## RuRhAlSi (No. 216), neutral point defect Al_Si, 32-atom cell, chemical potentials of the pure elements
mBEEF results
remark: doubtful: it includes the strain energy of another functional's geometry
E_f: -1.49 eV

## tetragonal antiperovskite Li₂HOCl, neutral point defect V_Li, 40-atom cell, chemical potentials of the pure elements
r2SCAN+D3(BJ) results
E_f: 5.20 eV

## PtPd₂Cu₉ (No. 123), neutral point defect V_Cu (site 4 of 4), 48-atom cell, chemical potentials of the pure elements
r²SCAN results
E_f: 1.31 eV

## Nb₂VPd₉ (No. 123), neutral point defect Vac_Pd (site 1 of 4), 24-atom cell, chemical potentials of the pure elements
r²SCAN results
remark: doubtful
E_f: 2.14 eV

## BaRhAl6 (P4/mmm), neutral Ba vacancy, 32-atom cell, from the pure elements
r2SCAN+SOC results
remark: doubtful
E_f: 3.19 eV

## Sc2GaAl3N6 (P3m1), neutral N vacancy (site 3 of 6), 48-atom cell, from the pure elements
r2SCAN+D3(BJ)-ATM results
E_f: 3.62 eV

## Sr₅Zn₆ (No. 65), neutral point defect V_Zn (site 3 of 3), supercell of 33 atoms, under strontium-rich conditions
PET-MAD-S 1.6 (machine-learned potential) results
E_f: 0.41 eV

## Ga2TeS, neutral Ga-on-S antisite in a sheet, 48-atom cell, from the pure elements
r²SCAN results
remark: doubtful
E_f: 2.68 eV

## PtZn₃ (No. 12), neutral point defect V_Zn (site 2 of 3), supercell of 32 atoms, under platinum-rich conditions
BEEF-vdW results
remark: doubtful: it includes the strain energy of another functional's geometry
E_f: -0.02 eV

## LaAl₃Ge₂ (No. 194), neutral point defect Hᵢ, 48-atom cell, chemical potentials of the pure elements
GGA-PBEsol results
E_f: -0.10 eV

## HfZr3Sb2As2 (P3m1), neutral Hf-on-Sb antisite (next to 3 Hf and 3 Zr), 32-atom cell, from the pure elements
GGA-PBEsol results
E_f: 4.68 eV

## ZnSiO₃ (No. 62), neutral point defect V_Si, 40-atom cell, chemical potentials of the pure elements
GGA-PBEsol results
remark: doubtful: the cells may differ in a second way, such as a distortion that only some of them made, so their differences needn't come from the stated change
E_f: 11.99 eV

## Y₄O (No. 221), neutral point defect V_Y (14-fold site), supercell of 35 atoms, under yttrium-rich conditions
GGA-PBEsol results
E_f: 2.13 eV

## Mg₆AuBi₂ (No. 189), neutral point defect Bi_Mg (10-fold site), 27-atom cell, chemical potentials of the pure elements
DFT-LDA results
remark: doubtful: it includes the strain energy of another functional's geometry
E_f: 1.08 eV

## MgCdZn₂O₄ (No. 111), neutral point defect V_Zn, 32-atom cell, chemical potentials of the pure elements
PET-OMat-S (machine-learned potential) results
E_f: 5.42 eV

## Zr₂Nb (No. 129), neutral point defect V_Zr (13-fold site), supercell of 24 atoms, under niobium-rich conditions
GGA-PBEsol results
E_f: 2.71 eV